First-principles data

Task: estimate the LAK on r2SCAN geometries result for an O atom (bonded to 1 In, 1 Ga and 2 Zn; 2.93 Å from the defect) at an O vacancy holding one H (charge +1; as H on metal; the missing O was bonded to 2 In, 1 Ga and 1 Zn; nearest metals Ga at 1.6 Å, Zn at 2.0 Å, In at 2.2 Å, In at 2.6 Å and Zn at 3.3 Å) in amorphous InGaZnO4 quenched at 3 K/ps (remark: such values missed their lab check; a learned potential made the glass).
Answer: C_Q(¹⁷O) -3.58 MHz